Computed values

Formula	Symmetry	Case	Theory	Remark	Result
substrate-free Hf0.5Zr0.5O2 film 8 cation layers thick, cut parallel to the (011) plane of the antipolar Pbca crystal	-	indices based on a 10.0 × 5.2 × 5.1 Å unit cell, layered Hf/Zr ordering, 6 adsorbed H2O per face, 73 Å² surface cell	one-shot HSE06 on r2SCAN+rVV10 orbitals and geometries	not checked against measurements; some molecules are loosely bound and turn easily; sensitive to the arrangement of H; the k-mesh can miss a band edge	higher of the two faces' vacuum levels minus the valence band edge energy 6.86 eV; ionisation energy on the lower-vacuum-level side 6.74 eV; electron affinity χ on the side with the higher vacuum level 1.20 eV; electron affinity (EA) on the lower-vacuum-level side 1.08 eV; theoretical energy gap (counting any surface states) 5.7 eV
sapphire (Al2O3)	-	nearest-neighbor Ga_Al–N_O pair, charge +2, spin 1/2, about C1 symmetry, nucleus: Al with 5 O at 1.84 to 1.96 Å and 1 N at 2.10 Å, 2.1 Å from the atom with the most spin	HSE06 hybrid DFT	the isotropic part lacks core polarization	isotropic hyperfine parameter a for ²⁷Al -15.3 MHz; axial part b of the aluminum-27 hyperfine interaction (A∥ = A_iso + 2b) 2.33 MHz
lone Cu adatom on the Ta-alloyed Al(111) surface, with Ta in 25% of top-layer sites	-	-	transition-state theory on RPBE with r2SCAN+rVV10's prefactor	not checked against measurements; the adatom is metastable, as it's lower once it enters or rearranges the surface; the added element's arrangement is assumed	hopping rate per path in the easiest direction at 25 °C 4.4e+07 s⁻¹; hopping rate per path in the easiest direction at 100 °C 3.7e+08 s⁻¹; hopping rate per path in the easiest direction at 250 °C 4.1e+09 s⁻¹; hopping rate per path in the easiest direction at 400 °C 1.6e+10 s⁻¹
•Si≡Si3 defect near the HfSiO4/Si(001) interface	-	0.5 Å into the Si from interface 2, the lower (001) face of Si against HfSiO4, total charge 0, reaction: Si-H + HF → Si-F + H2	r2SCAN+rVV10 + transition-state theory with a kT/h prefactor	one path at one site in one model; not checked against measurements	log10 of the zero-point-energy-corrected forward reaction frequency in Hz (s⁻¹) at 125 °C -3.7; log10 of the zero-point-energy-corrected forward reaction frequency in Hz (s⁻¹) at 400 °C 3.3; log10 kr (s⁻¹, ZPE-corrected, T = 125 °C) -11.8; log10 kr (s⁻¹, ZPE-corrected, T = 400 °C) -1.5
formation of Zn(CH3CH)(C2H5) and OH from Zn(C2H5)2 and a free O atom via gas-phase abstraction	-	-	r2SCAN-D4//ωB97X-D3(BJ)	the same calculation in ωB97M-V missed its lab check on activation energies; the saddle lies below the separated products	transition-state enthalpy relative to the separated reactants at 298 K for the triplet pathway -148.3 kJ/mol
bare β-Si3N4(0001)	-	reaction AlMe3 → AlMe2* + Me* (dissociative adsorption), 1.50 nm² cell	rev-vdW-DF2//r2SCAN+rVV10	not checked against measurements	E(pre-reaction complex) − E(surface) − E(gas-phase reactant) -2.71 eV
aqueous-phase [Ru(C4H3O6)(OH)(H2O)2]	-	octahedral, triplet, ligand bound by 1 alcohol O and 2 carboxyl O, protonated at alcohol O; ligand, in any protonation state: L-tartrate	ωB97M-V/SMD//B3LYP-D4 with no outer waters	-	ε_HOMO -9.806 eV; energy of the lowest unoccupied molecular orbital (which may be diffuse) -1.705 eV; implicit solvation energy -222.4 kJ/mol; dipole moment μ 16.97 D
reaction AlH(Me-amd)* → Al(Me-amd)* + H* on Al/Cu-terminated η2-CuAl(001) (axes b < c < a)	-	Me-amd: N,N'-dimethylacetamidinate	r2SCAN+rVV10//rev-vdW-DF2	this method puts whole depositions too far uphill	reaction energy for separately adsorbed reactants and products 0.88 eV
HfB2	P6/mmm	interstitial Mn	optB86b-vdW on r2SCAN geometries	not checked against measurements; may not be converged with the cell's size; it pushes an atom of B off its site	dissolution energy of Mn, referenced to bulk Mn 8.37 eV
short-circuited RhAl(110)/wurtzite ZnO(0001)/RhAl(110) capacitor	-	thickness = 8 cation planes, misfit strain applied to the CsCl-type RhAl electrodes, abrupt interfaces and a single domain assumed	r2SCAN+rVV10	the same calculation in HSE06 missed its lab check; the electrode is strained by up to 6.0%; carriers spilled into the film in r2SCAN+rVV10, so barriers and fields reflect a pinned band edge, not the interface	n-type Schottky barrier with polarisation pointing away from the interface -1.00 eV; n-type SBH (polarization into the interface) 0.23 eV; hole barrier height for polarization directed away from the interface 2.19 eV; depth of the valence-band maximum below the electrode Fermi level (P toward the interface) 0.96 eV
clean (-111) face of ZrO2 in the monoclinic phase	-	surface Zr atom (bonded to 6 O, and to O of the adsorbate; 1.3 Å below the adsorbate-free surface's top heavy atom) beside intact adsorbed EtCOOH, 0.75 nm⁻² coverage	PBEsol ΔSCF on r2SCAN+rVV10 geometries	its lab check passed, but had no case like this; at best metastable, as a reacted form is lower; a bond of the surface opens; less sure for a transition metal in a compound	binding energy offset of the zirconium 3d5/2 photoemission peak from the substrate's own peak 0.07 eV
Sn–O bond cleavage in Sn(OH)3-OSn(OH)2CH3 (tin-oxo photoresist cluster model) by HF in aqueous solution	-	pathway with the entering group first bound to the metal, at 1 M etchant with 3 more explicit waters	ωB97M-V/C-PCM//B3LYP-D4	this method missed its lab check; the metal has fewer neighbors than in many solids, so may react far more easily than its film; the metal may hold too few waters; ωB97M-V's barriers on metals are below measured ones; forms with a further bridge, which can be much lower, were left out	Gibbs free energy of activation ΔG‡ at 25 °C for the greatest climb from the reactants or any previously reached minimum 37.0 kJ/mol; decadic logarithm of the Eyring–Polanyi rate per bond in s⁻¹ at 25 °C with etchant at 1 mol dm⁻³ 6.3